Simulation summary

When aluminum-doped 4H-SiC with a doping concentration of 10^17.7 cm⁻³, grown at 1400 °C and anion share 0.5 is calculated with r2SCAN, the log10 of the free hole concentration p in cm⁻³ is 17.24 and the solute supersaturation Δμ is -1.19 eV.